DFT results

r2SCAN-D4//PBE0-D3(BJ) gives the gas-phase reaction In(OEt)3 + H2O → In(OH)(OEt)2 + EtOH (remark: not checked against measurements; the saddle lies below the separated products; the reactants first form a complex; the barrier from the reactants' complex may be much higher) a one-step enthalpic barrier at 298 K, measured from the isolated reactants of -62.8 kJ mol⁻¹. RPBE//rev-vdW-DF2 predicts that the reaction SiH2F2* → SiHF2* + H* on Mo(110) (remark: not checked against measurements) has a reaction energy with each species adsorbed separately of -0.24 eV. LAK with a full core hole on r2SCAN geometries predicts that an O atom (neighbours Ga at 1.87 Å (which has 4 O), Ga at 1.88 Å (4 O), In at 2.20 Å (6 O)) in InGaZnO₄ quenched into the amorphous state at 270 K ps⁻¹ (pristine structure from quench run 2, 1 eV line broadening, absolute energy scale set by the measured peak of ZnO) (remark: not checked against measurements; a learned potential made the glass) has an absolute height of the 1st of 3 peaks in the oxygen K-edge absorption spectrum of 1.08 Mb, an O K-edge XANES peak height (absolute cross section, 2nd of 3 peaks) of 0.96 Mb and an O K-edge XANES peak cross-section (peak 3 of 3) of 0.32 Mb. optB88-vdW//rev-vdW-DF2 gives the reaction Ti(N(CH3)2)3(NH2)(Cp)* → Ti(N(CH3)2)3Cp(NH)* + H* on N/Ti-terminated TiN(100) (remark: this method puts whole depositions too far uphill) a reaction energy with each species adsorbed separately of 0.43 eV. r2SCAN on HSE06 geometries predicts that the divacancy (V_{Si}–V_{Si}) in diamond cubic silicon (charge -1, spin 1/2, about Cs symmetry, nucleus: Si with 4 Si at 2.35 to 2.37 Å, 8.86 Å from the atom with the most spin, mean of 2 alike) (remark: the ground state is unsure; may not be the lowest state of this charge; may be spin-contaminated; not the lowest state that a search found) has a spin-up minus spin-down electron count in the atom's Voronoi cell of -0.028 electrons. transition-state theory on ωB97M-V//r2SCAN+rVV10 gives the reaction O-H* + Ta(NMe2)5 → O-Ta(NMe2)4* + HNMe2 (Ta(NMe2)5 = pentakis(dimethylamido)tantalum) at a full inhibitor layer of bis(dimethylamino)dimethylsilane (bound by SiMe2(NMe2)2 + H* → SiC4H12N* + C2H7N; 2.1 per nm²) on amorphous SiO₂ with 4.1×10¹⁴ OH/cm² (in-plane cell area 1.45 nm², pressure of the gas 10 Pa) (remark: not checked against measurements; an unconfirmed saddle; one patch of a glass that a learned potential made; the slab has a lower form; with estimated vibrations) a log10 of the net turnover frequency in s⁻¹ at 150 °C, neglecting competing reactions of -8.8, a log10 of the net turnover frequency in s⁻¹ at 250 °C, neglecting competing reactions of -8.3 and a log10 of the net turnover frequency in s⁻¹ at 350 °C, neglecting competing reactions of -7.9. PBEsol on r2SCAN geometries predicts that Au on W's site in amorphous W2C (mean over sites) (remark: not checked against measurements; a learned potential made the glass) has a substitution energy relative to bulk Au and bulk W of 1.61 eV. CCSD(T) with measured sublimation enthalpies and rev-vdW-DF2's formation energy of the solid gives the reaction RhCp(CO)2(g) + SiHCl3(g) + 3/2 H2(g) → RhSi(s) + CpH(g) + 2 CO(g) + 3 HCl(g) a Δ_rH(298 K) of 1.24 eV. transition-state theory on r2SCAN+rVV10 predicts that tricarbonyl(2,3-dimethylbutadiene)ruthenium adsorbed on Ru(0001), with a quarter layer of O in hcp hollows (2×2) (1.01 nm² cell, gas at 10 Pa) (remark: not checked against measurements) has a log10 of the equilibrium fractional coverage by the intact molecule at 250 °C, ignoring reactions of 0.0. PBEsol on r2SCAN geometries gives Mn migration by the vacancy mechanism in HfN (Fm-3m) (on Hf's site, paired with a vacancy of Hf) (remark: the same calculation in r2SCAN missed its lab check) an activation energy of diffusion at a fixed vacancy concentration of 3.41 eV. rev-vdW-DF2 predicts that Sn on B's site beside Cl on N's site in free-standing monolayer h-BN (remark: depends on the cell's size; not checked against measurements) has a formation energy when neutral (from α-Sn, Cl2 gas, α-B and N2 gas) of 6.55 eV. r²SCAN gives SnO₂ (tetragonal, P42/mnm) with 6.25% Nb occupancy of the Sn site (1.7×10²¹ cm⁻³) (non-SOC calculation, ordered array of neutral impurities, host at its undoped r2SCAN lattice constants) (remark: not checked against measurements; one dopant per cell can't show mixed charge states; dopant states pin the Fermi level, so the carrier count is an estimate) a number of conduction electrons per impurity atom of 0.19. rev-vdW-DF2 gives WH2Cp adsorbed on W(110) a Bader charge on the adsorbate (net) of -0.34 e, an adsorption-induced work function change at a coverage of one adsorbate per 1.14 nm² of -0.86 eV and a top harmonic vibrational frequency of the adsorbed species of 3157 cm^-1. r²SCAN predicts that N-decorated Σ11 (113)[1-10] STGB of FCC Rh (boundary loaded with 1.19 solute atoms per nm²) (remark: this method missed its lab check) has a most negative segregation energy among the sites, from the most stable site in bulk Rh (negative = attractive) of -0.52 eV. r2SCAN+rVV10 predicts that the reaction RuO4 → RuO3* + O* at a full inhibitor layer of iodoethane (bound by EtI → C2H5* + I*; 2.7 per nm²), less one molecule per cell, on bare copper(111) (1.48 nm² surface unit cell) has a Ru–O distance of the forming or breaking bond in the activated complex of 2.67 Å, a Ru–Cu distance of the forming or breaking bond in the activated complex of 2.58 Å and an O–Cu distance of the forming or breaking bond in the activated complex of 1.87 Å. r²SCAN gives Ta substituting for Co at the Σ11 (113)[1-10] symmetric tilt grain boundary in fluorite CoSi2 (substituting for Co 1.3 Å from the boundary plane, one solute atom per 0.94 nm²) (remark: not checked against measurements) an impurity segregation energy with respect to a substitutional lattice site in bulk CoSi₂ (negative if bound) of -1.65 eV. optB88-vdW on rev-vdW-DF2 geometries gives an ordered monolayer of the thiol C10H5F17S (R-SH → RS* + ½ H2, R = 1H,1H,2H,2H-perfluorodecyl) on (111) face of bare silver (coverage 3.47 molecules nm⁻², 1 per surface cell) (remark: this kind of calculation missed its lab check; without the metal adatoms that real thiolates bind; such changes were mostly too negative; noisy by about 0.05 eV) a change in work function after coating (Δφ) of 1.06 eV. PBEsol + spin-orbit coupling + Landauer transport gives the fcc Ir(111) / 12.1 F atoms per nm² / fcc Ir(111) junction (listed from the bottom up, close-packed rows parallel, the two leads twinned) (remark: the same calculation in r2SCAN missed its lab check on sharp joins of pure metals; an idealized interface) a specific resistance of 1.12 fΩ m², an average probability of electron reflection of 66.9 % and an areal Landauer conductance of 0.5990 ×10¹⁵ S/m². RPBE//rev-vdW-DF2 gives the reaction SiCl2I* → SiCl2* + I* on Si-terminated TiSi(210) (axes b < c < a) (remark: the top lies below the separated reactants or products) an activation energy from the adsorbed reactant of 0.05 eV. HSE06 gives the F-H pair (Fᵢ–Hᵢ) in monoclinic hafnium oxide (P2₁/c) (spin magnetic moments of 1 and 0 μB in charge states -1 and -2, respectively, metastable in charge state -2) (remark: one charge is never the lowest (negative U); the pair isn't bound at some charges; one charge would lose its carrier to a band; the host also self-traps holes; such energies were too low in their lab check) a vertical emission energy for radiative capture of a hole by the defect in charge state -2 of 5.06 eV. r²SCAN gives an H on metal at an O vacancy holding two H (charge +2) in In-Ga-Zn oxide (amorphous, 1:1:2 metal atomic ratio) (remark: such values missed their lab check, which had only other elements; a learned potential made the glass; some sites include a lasting rearrangement of the glass) an unsigned quadrupolar coupling C_Q of the ²H nucleus, average of 5 sites of 0.048 MHz, a smallest absolute ²H quadrupole coupling constant C_Q among 5 sites of 0.032 MHz, a highest absolute value of C_Q(²H) across 5 sites of 0.066 MHz and a ²H C_Q magnitude std. dev. (1σ, 5 sites) of 0.013 MHz. r²SCAN gives vacancy-compensated Sr-doped Pca2₁ HfO₂ (Sr on 6.25% of cation sites, vacancies on 3.12% of O sites) with the dopants filling adjacent cation planes normal to b in turn (zero stress, Hf₃₀Sr₂O₆₂ supercell, lowest-energy unconstrained polarization switching path found for 32 formula units) (remark: not checked against measurements; may be too low) a barrier height for polarization switching of 46.1 meV per formula unit. collision theory for hard spheres 5 Å across predicts that the gas-phase oxidative addition Ir(MeCp) + HCl → IrH(MeCp)Cl (remark: not checked against measurements; no saddle was found, and the real rate may be far lower; needs a change of spin, so may be far slower; may be far slower at low pressure) has a log₁₀ k_∞ at 100 °C (upper limit, singlet PES, k_∞ in cm³ molec⁻¹ s⁻¹) of -9.4, a log₁₀ k_∞ at 200 °C (upper limit, singlet PES, k_∞ in cm³ molec⁻¹ s⁻¹) of -9.4, a log₁₀ k_∞ at 300 °C (upper limit, singlet PES, k_∞ in cm³ molec⁻¹ s⁻¹) of -9.3 and a log₁₀ k_∞ at 400 °C (upper limit, singlet PES, k_∞ in cm³ molec⁻¹ s⁻¹) of -9.3. HISS gives a single oxygen vacancy with an added NH unit near the amorphous Al₂O₃/amorphous InGa₃Zn₂O₈ heterointerface (0.7 Å from interface 1 on the amorphous Al₂O₃ side) (remark: one site in one model; includes a wider rearrangement of the stack; the same calculation in HSE06 missed its lab check) a trap energy E_T − E_V for the +2/0 transition, with respect to the a-InGa₃Zn₂O₈ valence band of 1.92 eV. PBEsol on HSE06 geometries predicts that the Fe interstitial (Feᵢ) in β-silicon nitride (P6₃/m) (charge +1, spin 3/2, about S6 symmetry, nucleus: N with 3 Si at 1.75 to 1.76 Å, 2.44 Å from the atom with the most spin, mean of 6 alike) has a ¹⁴N isotropic hyperfine coupling constant of 2.65 MHz, a ¹⁴N anisotropic hyperfine constant b (A∥ = a + 2b) of 0.73 MHz, a ¹⁴N NQCC of -1.31 MHz and a spin-up minus spin-down electron count in the atom's Voronoi cell of 0.024 electrons. r2SCAN+rVV10 predicts that the hydroxylated (010) face of beta-Ga₂O₃, bearing 5.8 terminal and 5.8 bridging OH per square nanometer, onto which 1.5 HF per square nanometer have been adsorbed (surface unit cell of 1.37 nm²) has a N_broken (back bonds, per cell) of 0.0. r²SCAN gives a vacant Ru site at the Si-terminated (111) facet of RuSi (structure type CsCl) (unreconstructed, termination with the lowest surface energy) (remark: not checked against measurements; this ideal face wouldn't be stable in equilibrium) a ν_HTST of 260 THz and a magnitude of the imaginary frequency at the saddle point of 2.9 THz. r2SCAN+rVV10 predicts that a polar Pca2_1 Hf₀.₅Zr₀.₅O₂(001) slab between the (110) faces of two platinum electrodes shorted together (8 cation planes thick, ordered alloy, fcc Pt strained to fit the film, abrupt single-domain model, polarization counted from cubic fluorite, polarized from bottom to top, with one O vacancy in the outermost layer at the bottom interface, one per 79 Å², neutral cell, planes counted from the interface that the polarization points away from) (remark: not checked against measurements; the electrode is strained by up to 5.7%; an electrode reconstructed) has a N(E_F) in cation plane 1 of 0.034 per eV per cation, a N(E_F) in cation plane 2 of 0.0027 per eV per cation, a N(E_F) in cation plane 3 of 0.00019 per eV per cation, a N(E_F) in cation plane 4 of 1.4e-05 per eV per cation, a N(E_F) in cation plane 5 of 2.1e-05 per eV per cation and a N(E_F) in cation plane 6 of 0.00028 per eV per cation. transition-state theory on optB88-vdW//r2SCAN+rVV10 predicts that trimethylaluminium adsorbed on bare cobalt(0001) (0.84 nm² surface unit cell) (remark: not checked against measurements; a lower, reacted state exists; the adsorbed molecule has a nearly broken bond) has an Arrhenius E_des for intact molecular desorption at 250 °C of 1.22 eV, a log10(k_des/s⁻¹) for molecular desorption at 150 °C of 3.3, a log10(k_des/s⁻¹) for molecular desorption at 250 °C of 6.1, a log10(k_des/s⁻¹) for molecular desorption at 350 °C of 8.0 and a log10(k_des/s⁻¹) for molecular desorption at 450 °C of 9.3. optB88-vdW//rev-vdW-DF2 predicts that the reaction Pt(acac)2* → Pt(CH3C(O)CHC(CH2)O)(acac)* + H* on Si-terminated PtSi(011) (axes b < a < c) (acac: acetylacetonate) (remark: this method puts whole depositions too far uphill) has a reaction energy with each species adsorbed separately of -2.63 eV. PBE0-D3(BJ)//ωB97X-D3(BJ) gives the gas-phase protolysis Ir(acac)(CO)2 + HI → IrI(CO)2 + Hacac (Hacac: acetylacetone (enol), acac: acetylacetonate) (remark: the same calculation in ωB97M-V missed its lab check on transition metals' reaction enthalpies) a reaction enthalpy ΔH_r (298 K) of 52.9 kJ mol⁻¹. LAK on r2SCAN geometries gives an H atom (of a hydroxyl; nearest O at 0.987 and 1.82 Å; its O has Zn at 1.98 Å (which has 4 O), In at 2.28 Å (5 O)) at interstitial H (charge +1; as a hydroxyl; nearest metals Zn at 2.3 Å, In at 2.7 Å, Zn at 2.7 Å, Zn at 2.8 Å and In at 2.8 Å) in amorphous In-Zn oxide (In:Zn = 1:3) (remark: such values missed their lab check, which had only other elements; a learned potential made the glass) a ²H NMR quadrupolar coupling parameter C_Q of 0.232 MHz and an electric field gradient asymmetry parameter of 0.02.